First-principles data

the reaction H2O2* + Cl* → OOH* + HCl* on Ir(111) precovered with 7.8 Cl per nm², 1.03 nm² cell by RPBE//rev-vdW-DF2 (remark: the layer rearranges into a higher form than its reference, and a lower one may exist; the barrier may be too high, as the path starts above the reactants' lowest state; the saddle has no imaginary mode on a rigid slab; the search may have missed a lower arrangement of the layer; the saddle is mainly another motion than the bond's breaking; a reactant or product has no intact minimum) => activation energy relative to the separately adsorbed reactants 1.16 eV